Simulation summary

adsorbate-free Co (0001) facet, surface Co atom (bonded to 9 Co, and to Ge of the adsorbate; level with the adsorbate-free surface's top heavy atom) beside the adsorbed product of the step GeH4 → GeH3* + H*, surface coverage 1.19 nm⁻² by r²SCAN ΔSCF on r²SCAN+rVV10 geometries (remark: its lab check passed, but had no case like this; its calibration, in a metal, may not carry over; the product may have lower forms; about the mean of a spin-split line) → Co 2p3/2 core-level binding energy relative to EF (calibrated against one experimental peak) 778.32 eV